With PET-OMat-S (machine-learned potential), we obtain for Pd5Zn6 [C2/m] a formation energy of -0.50 eV atom⁻¹.
Calculations on tungsten-site tantalum in Nb4W2RuCu [R-3m, No. 166] (1 in 8) with optB88-vdW (remark: doubtful: it includes the strain energy of another functional's geometry) yield a substitutional energy of 0.06 eV.
With DFT (r2SCAN), we obtain for the (10-10) face of CeAgPb [P6_3mc, No. 186] (4.2 Å film) a density of electronic states g(E) within roughly 0.2 eV on either side of the Fermi level of 2.894 states/eV per atom, a spin polarisation in the vicinity of the Fermi level of 72.14 % and a largest local magnetic moment (spin contribution) of 0.956 μ_B.
With DFT (r2SCAN), we obtain for oxygen-site phosphorus (site 1 of 2) in Pb2SeO4F2 [C2/c, No. 15] (1 in 16) (remark: doubtful) a calculated largest gap near E_F of 1.353 eV.